DFT results

With r²SCAN on HSE06 geometries, we obtain for Si on Al's site in alpha-Al2O3 (space group R-3c) (charge 0, spin 1/2, about C3 symmetry, nucleus: Al with 6 O at 1.80 to 1.98 Å, 3.7 Å from the atom with the most spin, mean of 3 alike) (remark: this charge is never the stable one; the isotropic part lacks core polarization) a ²⁷Al isotropic hyperfine coupling constant of 12.7 MHz and a b(²⁷Al) = (A_∥ − A_iso)/2 of 0.88 MHz.
With HSE, we obtain for interstitial C in wurtzite AlN (space group P63mc) (charge +1, spin 1/2, about Cs symmetry, nucleus: Al with 3 N at 1.85 to 1.86 Å and 1 C at 1.95 Å, 2.72 Å from the atom with the most spin, mean of 2 alike) (remark: the isotropic part lacks core polarization) a ²⁷Al isotropic hyperfine coupling constant of 130 MHz and a b(²⁷Al) = (A_∥ − A_iso)/2 of 14.8 MHz.